Computed values

We ran RPBE at r2SCAN's lattice on the complex formed by a magnesium-on-aluminum substitution and a boron-on-aluminum substitution (Mg_{Al}–B_{Al}) in AlN (defect charge -1, C1 point symmetry) and found that its length of the shortest B–N bond at the defect center is 1.589 Å.